formula	space group	system	functional	remark	net unpaired spin on all hafnium atoms combined [electrons]	net unpaired spin on all oxygen atoms combined [electrons]	net unpaired spin on all tantalum atoms combined [electrons]	net unpaired spin on all yttrium atoms combined [electrons]
orthorhombic HfO2	Pca2_1	Y-Ta pair (Y_Hf–Ta_Hf), -1 charge state, S = 1/2, symmetry close to C1	r²SCAN on HSE06 geometries	the electron may be partly the host's own	0.08	0.24	0.68	0.00